Calculated properties

formula, space group, system, functional, result
CdY, "R3̄m, rhombohedral", -, r2SCAN+rVV10, density of states within about 0.4 eV of the Fermi level 0.800 states/eV per atom
BiFeO₄, "Cmmm, orthorhombic", -, PBEsol+U+SOC, "density of states within about 0.4 eV of the Fermi level 0.104 states/eV per atom; largest spin moment on one atom 4.384 μB; largest orbital moment on one atom, in size 0.015 μB"
HfSc3Ta4Ga4, I4mm, -1.5% uniaxial strain along [100], DFT (LDA), density of states within about 0.4 eV of the Fermi level 0.779 states/eV per atom
Cd5Sn3Se8, R-3m, -, DFT-r2SCAN, density of states within about 0.4 eV of the Fermi level 0.136 states/eV per atom
rock-salt InN, "Fm3̄m, cubic", -, MS-B86bl, density of states within about 0.4 eV of the Fermi level 0.210 states/eV per atom
Sn₈PtCu, "C222, orthorhombic", -, DFT-HSE06, density of states within about 0.4 eV of the Fermi level 0.336 states/eV per atom; highest zone-centre vibration of the computed cell 156.4 cm⁻¹; energy of mixing from PtSn4 and CuSn4 in the Ccce structure 7.726 meV/atom
Pb₃GeSi₁₀, "R3m, rhombohedral", -, DFT-r2SCAN, density of states within about 0.4 eV of the Fermi level 0.117 states/eV per atom
In₄AuPtSc₆, "I4/mmm, tetragonal", -, SG4, density of states within about 0.4 eV of the Fermi level 0.768 states/eV per atom
CdSnGe2As4, I-4, -, HSE03, density of states within about 0.4 eV of the Fermi level 0.370 states/eV per atom
Ag₆Mg₄SrBa, "P6/mmm, hexagonal", -, DFT-PBEsol, density of states within about 0.4 eV of the Fermi level 0.472 states/eV per atom; highest zone-centre vibration of the computed cell 266.3 cm⁻¹; energy of mixing from SrMg2Ag3 and BaMg2Ag3 in the P6/mmm structure -1.722 meV/atom
Mo₄S₇Te, "R3m, rhombohedral", -, WC, density of states within about 0.4 eV of the Fermi level 0.584 states/eV per atom
MoW₂ZrSi₈, "Pmmm, orthorhombic", -, DFT-r2SCAN, density of states within about 0.4 eV of the Fermi level 0.210 states/eV per atom
Ga₂AlLa₃Ca₃Si₃, "C2, monoclinic", -, AM05, density of states within about 0.4 eV of the Fermi level 0.570 states/eV per atom
SnAuZr₃Hf₃, "R3, rhombohedral", -, N12, density of states within about 0.4 eV of the Fermi level 0.850 states/eV per atom; energy of mixing from Zr6AuSn and Hf6AuSn in the Pm-3 structure 3.541 meV/atom
Mg2CoCu3, R-3m, -, r2SCAN-L, density of states within about 0.4 eV of the Fermi level 0.886 states/eV per atom
Cu₄CdSrO₆, "Pmm2, orthorhombic", -, r2SCAN+D3(BJ), density of states within about 0.4 eV of the Fermi level 0.289 states/eV per atom
Zn₂RhSc₃, "P4/mmm, tetragonal", -, DFT-r2SCAN, density of states within about 0.4 eV of the Fermi level 0.621 states/eV per atom
Pt₂TaS₃Te₂Se, "Cm, monoclinic", -, r2SCAN+D3(BJ)+SOC, density of states within about 0.4 eV of the Fermi level 0.393 states/eV per atom
C14 WBe₂, "P6₃/mmc, hexagonal", -, DFT (LDA), density of states within about 0.4 eV of the Fermi level 0.246 states/eV per atom
Ag₄Pd₅, "I4/mmm, tetragonal", -, DFT-HSE06, density of states within about 0.4 eV of the Fermi level 0.373 states/eV per atom
hexagonal close-packed Ag, -, -, rMS-RPBEl, density of states within about 0.4 eV of the Fermi level 0.276 states/eV per atom
PbHf₂, "I4/mcm, tetragonal", -, DFT-PBEsol, density of states within about 0.4 eV of the Fermi level 0.464 states/eV per atom
WSi₅C₆, "P3m1, trigonal", -, DFT (LDA), density of states within about 0.4 eV of the Fermi level 0.177 states/eV per atom
InNaBa₂, "Immm, orthorhombic", -, BEEF-vdW, density of states within about 0.4 eV of the Fermi level 1.003 states/eV per atom